Calculated properties

Crystal; Space group; Case; Method; Nearest-neighbour distance dNN of Na (neighbour: N), charge 0 [Å]; Δr(Na) from the lattice site, q = 0 [Å]
InAl7N8; Cm; Na on Al's site, an ordered alloy, on the 2a site with 4 N neighbours at a mean 1.91 Å; DD-RSH-CAM; 2.21; 0.03